First-principles data

With DFT-r2SCAN, we obtain for Cd1 Cu2 S4 Ti1 (I-42m, #121) (-1.5% uniaxial strain along [100], other dimensions held) (remark: doubtful) a static dielectric constant of 13.0.
Calculations on Zr8Co2NiPd (P422) with MS-PBEl yield a near-Fermi-level density of states (DOS, window half-width ≈ 0.4 eV) of 1.196 states/eV per atom.
With DFT-PBEsol, we obtain for Cd4 Mg1 S1 Se4 (P1, #1) an E<sub>form</sub> of -0.72 eV/atom.
With DFT-r2SCAN, we obtain for Al3 As3 Ga2 Sb2 (Cm, #8) (+1% biaxial strain in the (001) plane) a frequency of the lowest Γ-point optical mode (negative values denote imaginary frequencies) of 57.76 cm⁻¹.